DFT results

[HSE06] Cs2SnF6 (space group Fm-3m), K substituting for Cs, 25% K: calculated widest gap near the Fermi level = 7.856 eV, calculated gap between filled and empty levels = 7.856 eV
[LDA] AuKRbSb (space group P2₁/m), calcium on the rubidium site (CaRb), 1 in 8: calculated widest gap near the Fermi level = 0.477 eV, calculated gap between filled and empty levels = 0.000 eV